* AlGa2In2Sb5 (space group I-4m2, #119): rev-vdW-DF2 formation energy from the elements -0.12 eV atom⁻¹
* NbW2 (space group Cmmm, #65), on the lattice of W2Re: PBEsol (remark: without LO-TO splitting) highest-frequency Γ mode without LO–TO splitting 288 cm-1
* Pt4Ru2Sc3Zr3 (space group I4/mmm, #139): PBEsol mean density of states in a window of roughly ±0.4 eV centred on EF 0.636 states/eV per atom, maximum zone-centre phonon frequency ω_max of the modelled cell 268.5 cm-1
* AlPtTiLi (space group F-43m, #216): r²SCAN calculated density 8.064 g/cm^3, average distance from each atom to its closest neighbor 2.646 angstrom, lattice parameter a 6.110 angstrom, avg. NN distance at the Al site (8 neighbors) 2.646 angstrom
* InB4P4Sb (space group I-4, #82): r²SCAN transverse sound velocity vt of the polycrystalline aggregate 4.818 km/s, ΘD (elastic) 640.3 K
* ZnInHf (space group P4/nmm, #129): OFR2 mean atomic volume 20.3 Å³/atom
* Sc2HfRu3Si3 (space group Amm2): LAK mean atomic volume 15.8 Å³/atom
* CuAg2AsS4 (space group I-42m, #121): r²SCAN formation energy from the elements -0.18 eV atom⁻¹
* CaCuPtSi2 (space group I-4m2), +2.4% biaxial strain in the (001) plane: r²SCAN lattice parameter a 4.212 angstrom, c-axis length 9.684 angstrom, calculated density 6.860 g/cm^3, average distance from each atom to its closest neighbor 2.573 angstrom, minimum first-shell coordination distance d_min of Si 2.392 angstrom, maximum distance from Si to its first-shell neighbors 2.436 angstrom
* ScIn2S4Br (space group C2/m): r²SCAN mean atomic volume 22.9 Å³/atom
* B2CO (space group I-42d, #122), at 5 GPa: DD-RSH-CAM theoretical band-gap energy 5.06 eV
* AgY2Mg (space group Fm-3m, #225): PBEsol elastic stiffness coefficient c44 34.19 GPa, directionally averaged bare plasma frequency 3.416 eV, mean ρ0 × λ over crystal directions 15.15 10⁻¹⁶ Ω m², Voigt-Reuss-Hill Poisson ratio ν_VRH 0.315, isotropic aggregate VP 4.130 km/s, transverse sound velocity vt of the polycrystalline aggregate 2.145 km/s
* AgKPo (space group P4/nmm, #129): LDA mean atomic volume 30.0 Å³/atom
* NiMg3O4 (space group Pm-3m, #221), +3% uniaxial strain along [110]: DD-RSH-CAM highest spin magnetic moment among all atomic sites 1.821 μB
* Zn4LaSi3 (space group P4/mmm, #123): optB88-vdW mean density of states in a window of roughly ±0.2 eV centred on EF 0.239 states/eV per atom
* MgBa2Te2Cl2 (space group I4/mmm, #139): r2SCAN+rVV10+SOC theoretical smallest direct gap 2.125 eV
* Cd8S3SeTe4 (space group P3m1, #156): r²SCAN mean atomic volume 30.6 Å³/atom
* GaTa2 (space group P6_3/mmc, #194): vdW-DF3-opt2 minimum optical phonon frequency ω_min at the Γ point (imaginary modes negative) -40.17 cm-1
* MgIr2In (space group Fm-3m): PBEsol compression modulus 186 GPa
* RuLa2KO6 (space group C2/m, #12): HSE06 (remark: not the ground state) mean atomic volume 15.1 Å³/atom
* Cd3SnSe4 (space group I-42m), -1% uniaxial strain along [100]: mBEEF theoretical smallest direct gap 1.920 eV
* AlGa3N2As2 (space group R3m, #160), on the lattice of Ga3AlN2P2: r2SCAN+rVV10 mean density of states in a window of roughly ±0.2 eV centred on EF 0.096 states/eV per atom
* delafossite YCuO2 (space group R-3m): B3LYP theoretical band-gap energy 4.46 eV [measured: YCuO2 (phase not stated): optical gap = 3.5 eV]
* InTi5 (space group P-62m, #189), +1% biaxial strain in the (0001) plane, other dimensions held: SevenNet-l3i5 (machine-learned potential) total energy per atom referenced to zero strain 2.481 meV per atom, half-trace of the in-plane stress tensor (compression negative) 2.177 GPa